Simulation summary

Crystal; Space group; Theory; Remark; Energy of mixing from Ir and Cu in the Fm-3m structure [meV/atom]
CuIr3; Pm-3m; RPBE; doubtful: it includes the strain energy of another functional's geometry; 213.3